Calculated properties

- MoSi2-type PdTi2 (space group I4/mmm), (101) facet, slab thickness = 8.8 Å: r2SCAN meta-GGA E_vac − EF 3.25 eV
- orthorhombic CuBaK2N6O12 (space group Fmmm), neutral K monovacancy (VK), 44-atom supercell, referenced to the pure elements: r2SCAN+D3(BJ) (remark: doubtful: it includes the strain energy of another functional's geometry) E_form 3.75 eV
- cubic Al4Fe3VMn4Ti4 (space group P-43m): r2SCAN meta-GGA (remark: doubtful) volume per atom 14.0 Å3/atom
- tetragonal CuNiCo2 (space group I-4m2), (100) facet, slab thickness = 7.0 Å: MACE-MPA-0 (machine-learned potential) specific surface energy 2.13 J m-2
- Ir2CoNi, (100) film, about 7 Å thick, with Pt for the outermost Co: HSE06 hybrid DFT (remark: doubtful) E_vac − EF 5.22 eV
- tetragonal InCu2Pt9 (space group P4/mmm), neutral Pt monovacancy (VPt) (site 3 of 4), supercell of 24 atoms: r2SCAN meta-GGA average outward relaxation of the first-neighbor shell around the defect -0.040 angstrom, max. displacement of host atoms 0.065 angstrom
- RuP3 (space group P-1), (001) surface, 18.1 Å film: r2SCAN meta-GGA E_vac − EF 5.23 eV
- tetragonal Al2Zn2Mg (space group I4/mmm), (100) facet, slab thickness = 11.6 Å: PET-MAD-S 1.6 (machine-learned potential) specific surface energy 1.12 J m-2
- tetragonal Cu2BeBr4 (space group I-42m), (100) facet, slab thickness = 8.4 Å: DFT (PBEsol) specific surface energy 0.15 J m-2
- RhV, (001) slab, slab thickness of about 13 Å, indexed in the ordered cell, Rh atoms nearest the surface replaced with Ir: DFT (PBEsol) E_vac − EF 5.03 eV
- CsPdBr3 (space group C2/m), (010) surface, 10.7 Å film: DFT (PBEsol) IP 6.10 eV
- indium(II) telluride-II, Au atom occupying an In lattice site (AuIn), 1 of 16 replaced: vdW-DF-C09 mean density of states in a window of roughly ±0.4 eV centred on EF 0.407 states/eV per atom